With r2SCAN+rVV10, we obtain for BiICl₄ [#15] an exfoliation energy of 8.7 meV/Å², an exfoliation energy of 29 meV/atom and an exfoliation energy from a better stacking of 10.9 meV/Å².

With HSE06, we obtain for a sulfur vacancy in ordered MgTe₀.₂₅Se₀.₅S₀.₂₅ [#115] (remark: further charges may be stable) a transition level above valence band (+2/0) of 1.27 eV and a transition level below conduction band (+2/0) of 1.60 eV.

With r2SCAN+rVV10, we obtain for the (110) surface of PtPS4 [P-1] (ending in S over S and S) an outer atoms move out from slab middle (S) of 0.01 Å.

Calculations on CaPd₂As₂ (101) [#139] (outermost layer a half layer of Ca, subsurface Pd) with r²SCAN yield a tensile surface stress averaged over directions of 0.6 N/m.